Computed values

Within DFT (r2SCAN), orthorhombic SrMgNiZn2 [Imm2] is found to have a formation energy per atom of -0.13 eV/atom.
rhombohedral Rb4VF6 [R-3c] was studied in r2SCAN+U, where its formation energy per atom equals -2.96 eV/atom.